Simulation summary

Ir(111) on Hf-ended SrHfO3(101) (orthorhombic perovskite structure) was studied in r2SCAN+rVV10, where its interfacial distance equals 2.16 angstrom.
Within r2SCAN+rVV10, the strontium molybdate (101) [I41/a]/AgScO2 (0001) [R-3m] interface is found to have a work of separation of 1.28 J/m², a shortest interatomic distance across the interface of 2.19 angstrom and a potential step due to the interface dipole of 0.119 eV.